Calculated properties

We ran r2SCAN+rVV10 on the (111) surface of Pd2Ni6N (No. 225) (8.4 Å thick film) and found that its work function is 5.26 eV.
When the (100) surface of Ti4CoCu3 (I4mm) (8.6 Å film) is calculated with r2SCAN meta-GGA, the work function is 4.24 eV.
We ran DFT (PBEsol) on the (11-20) surface of ZrV3C4 (No. 166) (4.5 Å thick film) and found that its work function is 4.09 eV.
We ran HSE12s on the (110) surface of SrAg2Al2 (No. 129) (8.8 Å thick film) and found that its work function is 3.70 eV.
When the (101) surface of InGa2Te4 (No. 121) (16.3 Å thick film) is calculated with rev-vdW-DF2, the work function is 5.22 eV.
We ran HSE06 hybrid DFT on the (001) surface of Rh4InSn6 (I-42m) (4.8 Å film) and found that its work function is 4.66 eV.
When the (010) surface of Cu2NiO3 (No. 59) (4.7 Å thick film) is calculated with r2SCAN meta-GGA (remark: not the ground state; doubtful), the work function is 4.76 eV.
When the (001) surface of Sn4S5 (I4/m) (11.1 Å film) is calculated with DFT (PBEsol), the work function is 4.62 eV.
When the (11-20) surface of Mn2ZnC (R-3m) (7.0 Å film) is calculated with r2SCAN meta-GGA (remark: doubtful), the work function is 4.08 eV.
When the (010) surface of Ru3Ga2Al (No. 65) (19.0 Å thick film) is calculated with DFT (PBEsol), the work function is 4.76 eV.
We ran r2SCAN meta-GGA on the (110) surface of ScPd5Zn4 (No. 123) (6.7 Å thick film) and found that its work function is 4.48 eV.
When the (100) surface of ScPtIn2 (I4/mmm) (6.7 Å film) is calculated with HSE06 hybrid DFT, the work function is 4.10 eV.
When the (010) surface of Sc3CoCu2 (No. 65) (6.7 Å thick film) is calculated with r2SCAN meta-GGA, the work function is 3.67 eV.
We ran r2SCAN meta-GGA on Sb substituting for W (next to 4 S and 2 Se) in a sheet of WSSe (8.33% Sb) and found that its work function is 5.21 eV.
When the (100) surface of Ag3CuIn (No. 62) (10.5 Å thick film) is calculated with DFT (PBEsol), the work function is 4.35 eV.
We ran r2SCAN meta-GGA on the (100) surface of RhCo2Pt (No. 119) (5.5 Å thick film) and found that its work function is 4.80 eV.